Computed values

Q: What does r2SCAN give for LiZnSb [F-43m]?
A: The formation enthalpy is -0.5 eV per atom.